Simulation summary

Ba2Au7Al12 [P-6] / DFT-r2SCAN / theoretical band gap with spin-orbit coupling 0.00 eV
Y4SiTe3 [P2/c, No. 13] / DFT-HSE06 / theoretical band gap with spin-orbit coupling 0.00 eV
WMo4 [I4/m, No. 87] / DFT-r2SCAN / theoretical band gap with spin-orbit coupling 0.00 eV
Au3InGa7 [R-3c] / DFT-r2SCAN / theoretical band gap with spin-orbit coupling 0.00 eV
MgSbH [P2/m, No. 10] / DFT-HSE06 / theoretical band gap with spin-orbit coupling 0.00 eV
YPTe [Pnma] / DFT-r2SCAN / theoretical band gap with spin-orbit coupling 0.00 eV
WMo8 [I4/mmm, No. 139] / DFT-r2SCAN / theoretical band gap with spin-orbit coupling 0.00 eV
CuSnSbS4 [Imma, No. 74] / DFT-HSE06 / theoretical band gap with spin-orbit coupling 0.00 eV
Li4NpTa3N8 [R-3m, No. 166] / DFT-r2SCAN / theoretical band gap with spin-orbit coupling 0.00 eV
Ti6IrSn [Pm-3] / DFT-r2SCAN / theoretical band gap with spin-orbit coupling 0.00 eV
Ba6Pd2PtAu [R3] / DFT-r2SCAN / theoretical band gap with spin-orbit coupling 0.00 eV
ScPtP [P-6m2, No. 187] / DFT-HSE06 / theoretical band gap with spin-orbit coupling 0.00 eV